crystal, symmetry, case, theory, calculated electronic band gap [eV]
CaLaY2Te4, Imma, "Imma-type order, 62% pairs of dissimilar atoms", HSE06, 0.00